Crystal & Theory & new Mo–F bond length in the first product [Å] & Mayer bond order of the new Mo-F bond in the first product & First product's Hirshfeld charge on molybdenum [e] & Length of the newly formed H–Cl bond in the second product [Å] & Mayer bond order of the new H-Cl bond in the second product \\
\hline
protonolysis reaction MoCl₂F₃(g) + HF(g) → MoClF₄(g) + HCl(g) & ωB97X-D3(BJ) & 1.87 & 0.89 & 0.98 & 1.28 & 0.99 \\